r²SCAN+rVV10 with HSE06 band edges run on R-3c GaBO3(10-14) on Pnma GeS(100) finished: E_v(GaBO3) - E_v(GeS) = -4.06 eV, E_c(GaBO3) - E_c(GeS) = 0.560 eV
r²SCAN+rVV10 with HSE06 band edges run on orthorhombic Si2N2O(110)/hexagonal BeO(0001)A, fit 2 finished: E_v(Si2N2O) - E_v(BeO) = 3.01 eV, E_c(Si2N2O) - E_c(BeO) = 0.0678 eV
r²SCAN+rVV10 with HSE06 band edges run on monoclinic Y2GeO5(20-1)/tetragonal Cu2ZnGeS4(110) finished: E_v(Y2GeO5) - E_v(Cu2ZnGeS4) = -2.28 eV, E_c(Y2GeO5) - E_c(Cu2ZnGeS4) = 1.92 eV
r²SCAN+rVV10 with HSE06 band edges run on cubic SrZrO3(100)/tetragonal Sr2TiO4(001) finished: E_v(SrZrO3) - E_v(Sr2TiO4) = 0.398 eV, E_c(SrZrO3) - E_c(Sr2TiO4) = 1.71 eV
r²SCAN+rVV10 with HSE06 band edges run on cubic NaF(100)/ferroelectric orthorhombic ZrO2(100) finished: E_v(NaF) - E_v(ZrO2) = -2.51 eV, E_c(NaF) - E_c(ZrO2) = 0.822 eV
r²SCAN+rVV10 with HSE06 band edges run on Fm-3m Cs2TeCl6(100) on Fd-3m Si(100), fit 4 finished: E_v(Cs2TeCl6) - E_v(Si) = -1.20 eV, E_c(Cs2TeCl6) - E_c(Si) = 0.869 eV
r²SCAN+rVV10 with HSE06 band edges run on Fm-3m SnTe(100) on I4/mmm Ba3In2O6(001) finished: E_v(SnTe) - E_v(Ba3In2O6) = 2.64 eV, E_c(SnTe) - E_c(Ba3In2O6) = 0.777 eV
r²SCAN+rVV10 with HSE06 band edges run on cubic MgAl2O4(110)/α-Ge3N4(10-10) finished: E_v(MgAl2O4) - E_v(Ge3N4) = -2.54 eV, E_c(MgAl2O4) - E_c(Ge3N4) = 0.908 eV
r²SCAN+rVV10 with HSE06 band edges run on orthorhombic SrCaSn(100)/hexagonal ZnO(10-10) finished: E_v(SrCaSn) - E_v(ZnO) = 2.72 eV, E_c(SrCaSn) - E_c(ZnO) = 0.816 eV
r²SCAN+rVV10 with HSE06 band edges run on hexagonal GdInO3(10-10)/cubic ZnSe2(100) (remark: 4f levels left out) finished: E_v(GdInO3) - E_v(ZnSe2) = -1.80 eV, E_c(GdInO3) - E_c(ZnSe2) = 0.0864 eV
r²SCAN+rVV10 with HSE06 band edges run on Fm-3m NaCl(100) on P63/mmc MoSe2(0001) finished: E_v(NaCl) - E_v(MoSe2) = -2.22 eV, E_c(NaCl) - E_c(MoSe2) = 3.06 eV
r²SCAN+rVV10 with HSE06 band edges run on tetragonal LiOH(001)/cubic C(100) finished: E_v(LiOH) - E_v(C) = -0.308 eV, E_c(LiOH) - E_c(C) = 0.573 eV
r²SCAN+rVV10 with HSE06 band edges run on I-42m Cu2ZnGeS4(001) on R-3 BaSnF6(10-10) finished: E_v(Cu2ZnGeS4) - E_v(BaSnF6) = 6.10 eV, E_c(Cu2ZnGeS4) - E_c(BaSnF6) = 0.00561 eV
r²SCAN+rVV10 with HSE06 band edges run on tetragonal ZnCN2(100)/rhombohedral RbSmO2(10-11) (remark: 4f levels left out) finished: E_v(ZnCN2) - E_v(RbSmO2) = 0.0621 eV, E_c(ZnCN2) - E_c(RbSmO2) = 0.0974 eV
r²SCAN+rVV10 with HSE06 band edges run on hexagonal MoS2(0001)/hexagonal BN(0001) finished: E_v(MoS2) - E_v(BN) = 0.891 eV, E_c(MoS2) - E_c(BN) = -3.18 eV
r²SCAN+rVV10 with HSE06 band edges run on orthorhombic SrCO3(001)/tetragonal Ba2PbO4(112) finished: E_v(SrCO3) - E_v(Ba2PbO4) = -0.916 eV, E_c(SrCO3) - E_c(Ba2PbO4) = 3.08 eV
r²SCAN+rVV10 with HSE06 band edges run on monoclinic PbTi3O7(001)/orthorhombic CaSc2O4(100) finished: E_v(PbTi3O7) - E_v(CaSc2O4) = 0.353 eV, E_c(PbTi3O7) - E_c(CaSc2O4) = -1.56 eV
r²SCAN+rVV10 with HSE06 band edges run on scheelite-type ZrGeO4(001)/cubic BAs(110), fit 2 finished: E_v(ZrGeO4) - E_v(BAs) = -3.83 eV, E_c(ZrGeO4) - E_c(BAs) = 0.235 eV
r²SCAN+rVV10 with HSE06 band edges run on Cmc21 Ca3Ti2O7(110) on Fm-3m Rb2Se(111) finished: E_v(Ca3Ti2O7) - E_v(Rb2Se) = -2.78 eV, E_c(Ca3Ti2O7) - E_c(Rb2Se) = -1.37 eV
r²SCAN+rVV10 with HSE06 band edges run on rhombohedral NaHoS2(10-14)/cubic Ge(100) (remark: 4f levels left out) finished: E_v(NaHoS2) - E_v(Ge) = -2.59 eV, E_c(NaHoS2) - E_c(Ge) = -0.153 eV
r²SCAN+rVV10 with HSE06 band edges run on cubic ZnS(110)/tetragonal AgLaOS(001) finished: E_v(ZnS) - E_v(AgLaOS) = -1.13 eV, E_c(ZnS) - E_c(AgLaOS) = -0.120 eV
r²SCAN+rVV10 with HSE06 band edges run on trigonal CaMg2Bi2(0001)/cubic GaAs(100), fit 4 finished: E_v(CaMg2Bi2) - E_v(GaAs) = 0.537 eV, E_c(CaMg2Bi2) - E_c(GaAs) = -0.198 eV
r²SCAN+rVV10 with HSE06 band edges run on orthorhombic AlGaN2(110) [wurtzite (10-10)]/wurtz-kesterite Ag2ZnSiS4(010) finished: E_v(AlGaN2) - E_v(Ag2ZnSiS4) = -0.666 eV, E_c(AlGaN2) - E_c(Ag2ZnSiS4) = 0.742 eV
r²SCAN+rVV10 with HSE06 band edges run on cubic SrS(100)/orthorhombic PbZrO3(001) finished: E_v(SrS) - E_v(PbZrO3) = 1.08 eV, E_c(SrS) - E_c(PbZrO3) = 0.965 eV
r²SCAN+rVV10 with HSE06 band edges run on F-43m GaSb(110) on Fm-3m NaBr(100) finished: E_v(GaSb) - E_v(NaBr) = 2.73 eV, E_c(GaSb) - E_c(NaBr) = -1.99 eV
r²SCAN+rVV10 with HSE06 band edges run on cubic BeSe(110)/hexagonal MoSe2(0001), fit 2 finished: E_v(BeSe) - E_v(MoSe2) = -1.10 eV, E_c(BeSe) - E_c(MoSe2) = 0.835 eV
r²SCAN+rVV10 with HSE06 band edges run on cubic Li2Se(110)/tetragonal AgInS2(101) finished: E_v(Li2Se) - E_v(AgInS2) = -0.297 eV, E_c(Li2Se) - E_c(AgInS2) = 1.93 eV
r²SCAN+rVV10 with HSE06 band edges run on P41212 SiO2(101) on R-3c CaCO3(10-14) finished: E_v(SiO2) - E_v(CaCO3) = -1.69 eV, E_c(SiO2) - E_c(CaCO3) = -1.27 eV
r²SCAN+rVV10 with HSE06 band edges run on R-3m KErS2(10-14) on F-43m InP(110) (remark: 4f levels left out) finished: E_v(KErS2) - E_v(InP) = -0.696 eV, E_c(KErS2) - E_c(InP) = 1.12 eV
r²SCAN+rVV10 with HSE06 band edges run on α-GaGeTe(0001)/trigonal Ge2Sb2Te5(0001) finished: E_v(GaGeTe) - E_v(Ge2Sb2Te5) = -0.108 eV, E_c(GaGeTe) - E_c(Ge2Sb2Te5) = 0.363 eV
r²SCAN+rVV10 with HSE06 band edges run on α-Mg3Sb2(0001)/tetragonal Si3Ge(110) [diamond structure (100)] finished: E_v(Mg3Sb2) - E_v(Si3Ge) = 0.270 eV, E_c(Mg3Sb2) - E_c(Si3Ge) = -0.0369 eV
r²SCAN+rVV10 with HSE06 band edges run on Fm-3m KBr(100) on P63/mmc WSe2(0001) finished: E_v(KBr) - E_v(WSe2) = -1.63 eV, E_c(KBr) - E_c(WSe2) = 2.47 eV